Calculated properties

Within rev-vdW-DF2, transfer of one H atom from adsorbed cyclo[CH2CH2CH2CHCH] to the surface, giving cyclo[CH2CH2CHCHCH]*, on the silicon-terminated (111) facet of NiSi2 (remark: this method missed its lab check) is found to have a barrier height from the adsorbed reactant to the transition state of 1.02 eV and an ETS − E(gas-phase reactant) of -0.21 eV.
Within optB88-vdW//rev-vdW-DF2, the reaction cyclo[CH(SiCl2)CHCHCHCH]* → cyclo[CH(SiCl)CHCHCHCH]* + Cl* on Si-terminated NbSi2(10-12) (remark: the same calculation in rev-vdW-DF2 missed its lab check) is found to have a barrier height from the adsorbed reactant to the transition state of 0.13 eV.
Within optB88-vdW//rev-vdW-DF2, Ti(NH2)F2* → Ti(NH)F2* + H* on N/Ti-terminated TiN(100) (remark: the same calculation in rev-vdW-DF2 missed its lab check) is found to have a barrier height from the adsorbed reactant to the transition state of 0.97 eV.
Within r2SCAN+rVV10//rev-vdW-DF2, the reaction SiH2CH3* → SiHCH3* + H* on Si-terminated tetragonal MoSi2(112) (remark: the same calculation in rev-vdW-DF2 missed its lab check; the saddle has no imaginary mode on a rigid slab) is found to have a barrier height from the adsorbed reactant to the transition state of 0.24 eV.